Computed values

Within optB88-vdW//rev-vdW-DF2, the reaction CH3CH2OH* → CH3CHOH* + H* on Ru(0001) precovered with 1.9 (MeCp) per nm² (1.59 nm² cell) (remark: not checked against measurements) is found to have a reaction energy E<sub>rxn</sub>, non-interacting separate adsorbates of -0.04 eV.